First-principles data

compound & space group & system & functional & remark & result \\
\hline
CaPd$_4$Ge$_2$ & #136 & - & r2SCAN & - & N(E) within ~0.4 eV of E$_F$ 0.437 states/eV per atom \\
NbNi$_2$Si$_2$ & #139 & Al-for-Ni substitution, 1 in 10 & r2SCAN+rVV10 & - & N(E) within ~0.4 eV of E$_F$ 0.395 states/eV per atom \\
Ti$_2$VMo$_2$ & #166 & Hf-for-Ti substitution, 1 in 14 & optPBE-vdW & - & N(E) within ~0.4 eV of E$_F$ 1.240 states/eV per atom \\
CoNi$_2$InSb & #187 & Hg-for-In substitution, 1 in 6 & PBEsol & - & N(E) within ~0.4 eV of E$_F$ 0.844 states/eV per atom; spin polarisation of the electronic states near the Fermi level -4.40 %; largest single-site spin moment (m$_{max}$) 0.207 μB \\
HfTi$_4$C$_2$N$_3$ & #12 & neutral antisite N on the C sublattice, 30-atom cell & HISS & - & N(E) within ~0.4 eV of E$_F$ 0.260 states/eV per atom \\
Sr$_2$Au$_3$Bi & #69 & neutral Au-site vacancy (site 2 of 2), 36-atom cell & HSE12s & - & N(E) within ~0.4 eV of E$_F$ 0.241 states/eV per atom \\
SrPtCuZn & #160 & Hg-for-Zn substitution, 1 in 8 & HSE06 & doubtful & N(E) within ~0.4 eV of E$_F$ 0.317 states/eV per atom \\
Ba$_5$Bi$_2$P & #2 & neutral antisite Bi on the P sublattice, 32-atom cell & HSE06 & - & N(E) within ~0.4 eV of E$_F$ 0.471 states/eV per atom \\
tantalum arsenide & #63 & - & MS-B86bl & - & N(E) within ~0.4 eV of E$_F$ 0.469 states/eV per atom \\
Sr$_2$CaCu$_2$ & #127 & Cd-for-Ca substitution, 1 in 6 & r2SCAN & - & N(E) within ~0.4 eV of E$_F$ 0.618 states/eV per atom \\
Fe$_3$Co$_2$Pd & #123 & Pt-for-Fe substitution (site 3 of 3), 8.33% Pt & PBEsol & - & N(E) within ~0.4 eV of E$_F$ 0.872 states/eV per atom; spin polarisation of the electronic states near the Fermi level -54.09 %; total spin magnetic moment of the cell 45.52 μB; largest single-site spin moment (m$_{max}$) 2.845 μB \\
Au$_5$Ag$_2$Zn$_5$ & #12 & Pd-for-Au substitution (next to 4 Ag, 2 Au and 6 Zn), 1 in 15 & HSE06 & doubtful & N(E) within ~0.4 eV of E$_F$ 0.252 states/eV per atom \\
Nb2Mo3S7Se3 & Cm & neutral Nb-on-Mo antisite (next to 3 S and 3 Se), 45-atom cell & r2SCAN & doubtful: the average over energy may be far from the value at the Fermi level itself, and can even change the other way & N(E) within ~0.4 eV of E$_F$ 0.324 states/eV per atom \\
Au3Ag & Pmm2 & - & SCAN+rVV10 & - & N(E) within ~0.4 eV of E$_F$ 0.264 states/eV per atom \\
Mg$_2$ScAs$_2$ & #164 & - & HSE06 & - & N(E) within ~0.4 eV of E$_F$ 0.359 states/eV per atom \\
Ti$_4$NiCu & #123 & - & HSE06 & - & N(E) within ~0.4 eV of E$_F$ 0.507 states/eV per atom \\
Ag$_{12}$Ga$_3$Sn & #123 & Pb-for-Ga substitution (site 2 of 2), 1 in 6 & HSE06 & doubtful: it relaxed to a cell whose proportions differ from the given one's by over 8% & N(E) within ~0.4 eV of E$_F$ 0.242 states/eV per atom \\
MnFePtNi$_5$ & #47 & - & PBEsol & - & N(E) within ~0.4 eV of E$_F$ 0.852 states/eV per atom; spin polarisation of the electronic states near the Fermi level -17.66 %; largest single-site spin moment (m$_{max}$) 3.322 μB \\
Mo2NiAl9 & P1 & neutral Al vacancy (site 1 of 5), 36-atom cell & PBEsol & - & N(E) within ~0.4 eV of E$_F$ 0.500 states/eV per atom \\
TiFe$_4$Au & #216 & - & TASK & doubtful & N(E) within ~0.4 eV of E$_F$ 0.614 states/eV per atom; spin polarisation of the electronic states near the Fermi level -59.50 %; largest single-site spin moment (m$_{max}$) 2.612 μB \\
Y$_3$Ni$_6$Al$_2$ & #229 & Zr-for-Y substitution, 1 in 12 & HSE06 & - & N(E) within ~0.4 eV of E$_F$ 0.432 states/eV per atom \\
Ba8AuN2 & P-1 & C substituting for N, 1 in 6 & AM05 & - & N(E) within ~0.4 eV of E$_F$ 0.593 states/eV per atom \\
HfFe$_5$ & #216 & - & PBEsol & - & N(E) within ~0.4 eV of E$_F$ 0.934 states/eV per atom; spin polarisation of the electronic states near the Fermi level -24.10 %; largest single-site spin moment (m$_{max}$) 2.819 μB \\
Cu3Au-type VIr$_3$ & - & Pd-for-vanadium substitution, 1 in 8 & HSE06 & - & N(E) within ~0.4 eV of E$_F$ 0.459 states/eV per atom \\